Simulation summary

MoPbO2S (P4/mmm, no. 123) / PBEsol / mean atomic volume: 15 Å^3/atom